Calculations on GeAs2Te4 in R-3m with rev-vdW-DF2 yield a computed energy gap between occupied and unoccupied states of 0.186 eV.
With HSEsol, we obtain for the Cs_Ba defect (7-fold site) in Ba3VO6 in Cmc21, orthorhombic (x_Cs = 16.7%) a computed energy gap between occupied and unoccupied states of 2.198 eV and a largest single-site spin moment (m_max) of 0.894 Bohr magnetons.
With r2SCAN, we obtain for In7GaAs7Sb in Cm a computed energy gap between occupied and unoccupied states of 0.063 eV.
With RS-DDH, we obtain for a neutral Al vacancy in ScAlN2 in Pmc21 (32-atom cell) a computed energy gap between occupied and unoccupied states of 1.607 eV, a net magnetic moment of the simulation cell (spin only) of 1 Bohr magnetons and a largest single-site spin moment (m_max) of 0.276 Bohr magnetons.
Calculations on Pb substituting for Sb in Bi2Sb2S3 in R-3m (1 in 8) with HSE06+D3(BJ) yield a computed energy gap between occupied and unoccupied states of 0.000 eV.
With r2SCAN, we obtain for P substituting for Se in rock-salt SnSe in Fm-3m (1 in 16) a computed energy gap between occupied and unoccupied states of 0.000 eV.
With B3PW91, we obtain for the Mo_In defect in wolframite-type InNbO4 (on 1 of 4 sublattice sites) a computed energy gap between occupied and unoccupied states of 2.443 eV, a net magnetic moment of the simulation cell (spin only) of 3 Bohr magnetons and a largest single-site spin moment (m_max) of 2.456 Bohr magnetons.
Calculations on a neutral Hg vacancy (site 1 of 3) in CdHgSTe in P3m1 (36-atom cell) with OFR2 (remark: doubtful: the moment doesn't fit the electron count, so bands are partly filled on this k-mesh) yield a computed energy gap between occupied and unoccupied states of 0.000 eV.
With r2SCAN, we obtain for the neutral Va_In defect (site 1 of 4) in In4P3Sb in P1, triclinic (supercell size: 32 atoms) a computed energy gap between occupied and unoccupied states of 0.127 eV.
Calculations on Zr substituting for Ba in BaSi2 in P4332 (1 in 8) with SOGGA yield a computed energy gap between occupied and unoccupied states of 0.000 eV.
With HSEsol+SOC, we obtain for Sn substituting for Se in stannite Cu2ZnGeSe4 in I-42m (1 in 16) a computed energy gap between occupied and unoccupied states of 0.076 eV.
Calculations on the neutral Va_Ga defect (site 3 of 4) in Ga2PSb in P1, triclinic (supercell size: 32 atoms) with PBEsol yield a computed energy gap between occupied and unoccupied states of 0.000 eV.
With optB86b-vdW, we obtain for a neutral Fr vacancy in FrSbO3 in P-1 (30-atom cell) a computed energy gap between occupied and unoccupied states of 0.432 eV.
Calculations on the Br_S defect (site 2 of 3) in AlPS3Se in P1, triclinic (on 1 of 18 sublattice sites) with PBEsol yield a computed energy gap between occupied and unoccupied states of 0.288 eV.
Calculations on the As_N defect (site 2 of 4) in Ga7N4P3 in Cm, monoclinic (on 1 of 12 sublattice sites) with HSE06 yield a computed energy gap between occupied and unoccupied states of 0.000 eV.
Calculations on Cl substituting for O (site 2 of 4) in UI2O8 in P21/c (1 in 32) with DD-r2SCANH yield a computed energy gap between occupied and unoccupied states of 3.606 eV, a net magnetic moment of the simulation cell (spin only) of 1 Bohr magnetons and a largest single-site spin moment (m_max) of 1.088 Bohr magnetons.